First-principles data

Calculations on interstitial C in RuO2 (space group P42/mnm) (most stable site, C taken from CH4 with release of H2) with r2SCAN+rVV10 on rescaled r2SCAN geometries (remark: not checked against measurements; run without spin, though r2SCAN would give the crystal moments) yield a solution energy (without zero-point energy) of 3.88 eV and a solution energy (with zero-point energy from r2SCAN) of 3.38 eV. With DFT-HSE06, we obtain for interstitial H near the interface of SiO2 on GaN(1-100) (2.1 Å into the amorphous SiO2 from interface 1, bonded to 1 O at charge +1, bonded to 1 Ga at charge -1) (remark: one site in one model; one charge is only metastable; its depth differs with its charge; this method missed its lab check; includes rebonding) a mass-weighted displacement ΔQ between the charge states (+1/-1) of 10.8 amu^½ Å. Calculations on Al6Re (space group Cmcm) (0.2 at.% excess Al) with r2SCAN + transition-state theory with r2SCAN vibrations (remark: this method missed its lab check on diffusion in compounds; a lower path may exist) yield a Arrhenius activation energy at 300 °C of the net-transport (not tracer) diffusivity of Al (along b) of 1.78 eV, a log10 of the net-transport (not tracer) diffusivity of Al in cm²/s at 100 °C (along b) of -26.7, a log10 of the net-transport (not tracer) diffusivity of Al in cm²/s at 300 °C (along b) of -18.3, a log10 of the net-transport (not tracer) diffusivity of Al in cm²/s at 400 °C (along b) of -16.0, a prefactor of the net-transport (not tracer) diffusivity of Al (along b) of 0.002 cm²/s and an activation volume of the net-transport (not tracer) diffusivity of Al (along b) of -0.30 atomic volumes. Calculations on boron trapped by the titanium vacancy in Ti₂CN (space group #141) (B next to 1 N and 2 C) with DFT-r2SCAN yield a Bader charge of B of 1.89 e and a Bader volume of B of 3.0 Å³. With rev-vdW-DF2 with HSE06 band edges, we obtain for Clᵢ in rhombohedral Bi₂Se₃ (with the pure elements as reservoirs) (remark: a lower state may be missing; not converged with the cell's size; not checked against measurements) a formation energy with Fermi level in mid gap of 0.46 eV and a most stable charge with Fermi level in mid gap of 1 e. With G0W0@ωB97X-D3(BJ)//ωB97X-D3(BJ), we obtain for gaseous Cr(CO)4 (name: tetracarbonylchromium) (remark: not checked against measurements) a binding energy of occupied level 1 (counted from the highest, with levels of like energy grouped) of 7.8 eV, a binding energy of occupied level 2 (counted from the highest, with levels of like energy grouped) of 8.0 eV, a binding energy of occupied level 3 (counted from the highest, with levels of like energy grouped) of 14.0 eV, a binding energy of occupied level 4 (counted from the highest, with levels of like energy grouped) of 14.2 eV, a binding energy of occupied level 5 (counted from the highest, with levels of like energy grouped) of 15.0 eV and a binding energy of occupied level 6 (counted from the highest, with levels of like energy grouped) of 15.4 eV. With DFT-HSE06, we obtain for Ir_In in bixbyite In₂O₃ (charge +2, spin 1, on the In site with 6 O at a mean 2.18 Å, about Ci symmetry, nucleus: O with 4 In at 2.10 to 2.28 Å, 4.01 Å from the atom with the most spin, mean of 2 alike) a principal ¹⁷O hyperfine value (smallest in size) of -1.31 MHz, a principal ¹⁷O hyperfine value (middle in size) of -3.43 MHz, a principal ¹⁷O hyperfine value (largest in size) of -6.11 MHz and a core-polarization part of the isotropic ¹⁷O hyperfine coupling of 1.91 MHz. Calculations on the reaction In-O + HCl → In-Cl + H-O of one molecule with one In-O bond in InGaZnO₄ glass (lowest found in a search over such bonds) with PBE0-D3(BJ) on r2SCAN+rVV10 geometries (remark: the same calculation in r2SCAN+rVV10 missed its lab check on reaction energies; a learned potential made the glass; the search is unsure in glasses with a metal; includes a lasting rearrangement of the glass) yield a reaction energy (from the free gas and the empty glass, negative if favourable) of -0.67 eV. With HISS, we obtain for the B_Si–S_Si complex in diamond cubic Si (net spin 0 μB at charge +1 and 1 μB at charge 0) (remark: from an extrapolated curve; such barriers missed their lab check, and real ones can be far lower) a classical capture barrier from the configuration-coordinate curves (electron capture at charge +1) of 0.30 eV. Calculations on CHNH* → CNH* + H* on Si/Ti-terminated Ti₅Si₃(0001) with harmonic transition-state theory on r2SCAN+rVV10//rev-vdW-DF2 (remark: the same calculation in rev-vdW-DF2 missed its lab check on barriers; run without spin, with rev-vdW-DF2's change with spin added; the program warned about an electronic state; an adsorbed atom has sunk below the surface; the barrier may be too low, as DFT didn't follow the whole path) yield a log10 of the backward rate constant in s⁻¹ (300 °C, per site at unit coverages) of -5.1. With PBEsol on HSE06 geometries, we obtain for the Ga_Hf–Ti_Hf complex in ordered Hf₀.₅Zr₀.₅O₂ (space group #7) (polar orthorhombic phase, Hf and Zr in alternate (001) planes, charge 0, spin 1/2, about C1 symmetry, nucleus: Ti with 7 O at 1.85 to 2.38 Å, part of the defect, 1.85 Å from the atom with the most spin) (remark: not checked against measurements; a lower, rearranged state exists; the sign means little, as η is near 1) a quadrupole coupling eQVzz/h of ⁴⁷Ti of -41.3 MHz. With r2SCAN-D4//ωB97X-D3(BJ), we obtain for the gas-phase formation of WO(PH₂)F₃ and HF from WOF₄ and PH₃ by protonolysis (remark: the same calculation in ωB97M-V missed its lab check on activation energies; the saddle lies below the separated products) an activation enthalpy at 298 K (from separated reactants, singlet path) of 103.2 kJ/mol. Calculations on an H atom (neighbours Zn at 1.67 Å (which has 3 O), Zn at 1.76 Å (3 O); nearest O at 2.72 and 2.75 Å) at interstitial H (charge -1; as H on metal; nearest metals Zn at 1.7 Å, Zn at 1.8 Å, Zn at 2.7 Å, Zn at 3.0 Å and Zn at 3.3 Å) in amorphous Ga-Zn oxide (Ga:Zn = 1:2) with DFT-r2SCAN (remark: such values missed their lab check, which had only other elements; a learned potential made the glass; usually not the lowest form at this charge; includes a lasting rearrangement of the glass) yield a quadrupole coupling C_Q of ²H of 0.071 MHz and a field-gradient asymmetry η of 0.09. With HSE06 on r2SCAN geometries, we obtain for an In atom (neighbours O at 2.11, 2.15, 2.18, 2.19, 2.20 and 2.30 Å; nearest metal In at 3.16 Å; 5.14 Å from the defect) at an O vacancy holding one H (charge 0; as H on metal; the missing O was bonded to 2 In and 1 Ga; nearest metals In at 2.1 Å, Ga at 2.2 Å, In at 2.4 Å, Zn at 3.8 Å and In at 3.9 Å) in amorphous In-Ga-Zn-O (In:Ga:Zn = 10:1:1) (remark: a learned potential made the glass; it may ionize in a larger cell; this form is never the stable one in HSE06) a net s spin on the atom (in its PAW sphere) of 0.002 electrons, a net p spin on the atom (in its PAW sphere) of 0.000 electrons and a net d spin on the atom (in its PAW sphere) of 0.000 electrons. Calculations on an unsupported (112) film with a thickness of 0.2 nm, made of platinum silicide Pt₂Si (space group #139) (1 atomic layer) with RPBE on rescaled r2SCAN geometries (remark: not checked against measurements) yield an excess energy over the bulk crystal (0 K) of 1.285 eV/atom and an excess energy per nominal surface area (0 K) of 1.32 J/m². With DFT-HSE06, we obtain for the V_Ge–V_O complex in alpha-quartz GeO₂ (charge +1, spin 1/2, about C1 symmetry, nucleus: O with 1 O at 1.45 Å and 1 Ge at 1.81 Å, part of the defect, 2.82 Å from the atom with the most spin) a net p spin on the atom (in its PAW sphere) of 0.012 electrons. With DFT-r2SCAN, we obtain for Sb on Si's site near the interface of SiO2 on Si0.75Ge0.25(001) strained to Si (1.7 Å into the amorphous SiO2 from interface 1, at a site bonded to 4 O) (remark: one site in one model; one charge is only metastable; includes a wider rearrangement of the stack; the same calculation in HSE06 missed its lab check) a transition level above valence band of Si0.75Ge0.25 (+1/0) of -0.22 eV. With r2SCAN+rVV10 on rescaled rev-vdW-DF2 geometries, we obtain for inward diffusion of F at the Ru/Si-terminated CsCl-type RuSi(110) surface (the most weakly bound atom of an adsorbed layer of 9.6 F atoms/nm² (7 per cell), with the others left on the surface, from its most stable site on the surface to that up to 2.15 Å deep) (remark: not checked against measurements; metastable, as a structure with another adatom moved lies lower; the saddle leads to a state with a displaced host atom) an overall barrier (without zero-point energy) of 4.24 eV. With r2SCAN with HSE06 band edges, we obtain for Bᵢ in ordered Ga₀.₇₅Al₀.₂₅P (space group #215) (an ordered alloy) (remark: a lower state may be missing; a charge may not be stable) a zero phonon line (hole capture at charge 0) of 1.50 eV, a relaxation energy (hole capture at charge 0) of 0.11 eV and an emission width at 300 K (hole capture at charge 0) of 0.18 eV. With HSE06 on r2SCAN geometries, we obtain for an O atom (bonded to 4 In; 3.58 Å from the defect) at interstitial H (charge +1; as a hydroxyl; nearest metals Zn at 2.5 Å, Zn at 2.5 Å, In at 2.7 Å, In at 2.7 Å and In at 2.8 Å) in amorphous In-Zn oxide (In:Zn = 5:1) (remark: such values missed their lab check; a learned potential made the glass; the sign means little, as η is near 1) a quadrupole coupling C_Q of ¹⁷O of 1.06 MHz. Calculations on a Ga atom (bonded to 3 O at 1.80 to 1.83 Å and 1 F at 1.91 Å; bonded to the added F; 5.8 Å into the amorphous InGaZnO4 from the interface) at an O vacancy with added F (charge +1; 6.4 Å into the amorphous InGaZnO4 from the interface) in a stack of a-SiO₂/a-InGaZnO₄ stack with HSE06 ΔSCF (remark: atoms' shifts narrowly missed their lab check; one small model of the interface) yield a core-level Ga 2p binding-energy shift (relative to the same atom without the defect) of 0.94 eV. Calculations on one Ar atom on free-standing graphene with a four-atom hole (one C and its three neighbours) with r2SCAN+rVV10 yield a zero-point correction to the energy relative to the free gas (at the transition state for passing through) of 0.048 eV. Calculations on the aqueous cleavage of the Si-O bond of Si(OH)3-OSO2OH (a cluster model of SiO2 in sulfuric acid) by H3PO4 with H3O⁺ (3 further explicit waters, etchant at 1 mol/L, its parts already together, associative path) with ωB97M-V/SMD//B3LYP-D4 (remark: this method missed its lab check; the change with temperature is unreliable) yield a Gibbs energy barrier at 80 °C (largest rise from the reactants or any minimum reached first) of 41.9 kJ/mol, a log10 of the Eyring rate per bond in s⁻¹ (80 °C, 1 mol/L of preassociated etchant) of 6.7, a Gibbs energy barrier at 160 °C (largest rise from the reactants or any minimum reached first) of 59.6 kJ/mol and a log10 of the Eyring rate per bond in s⁻¹ (160 °C, 1 mol/L of preassociated etchant) of 5.8. Calculations on an O atom (bonded to 1 In and 2 Ga; to 2 In and 2 Ga without the defect; 2.70 Å from the defect) at interstitial H (charge -1; as H on metal; nearest metals In at 1.8 Å, In at 2.0 Å, Ga at 2.8 Å, Ga at 2.8 Å and In at 3.2 Å) in a-In-Ga-O (cation ratio In:Ga = 1:5) with LAK on r2SCAN geometries (remark: such values missed their lab check; a learned potential made the glass; usually not the lowest form at this charge; includes a lasting rearrangement of the glass) yield a quadrupole coupling C_Q of ¹⁷O of 3.34 MHz.